## AgV (P4/nmm, No. 129)
PBEsol+SOC results
calculated band gap: 0.00 eV

## SnInRh2 (P4/mmm, No. 123)
LAK results
remark: doubtful
mean Fermi velocity: 5.221 10⁵ m/s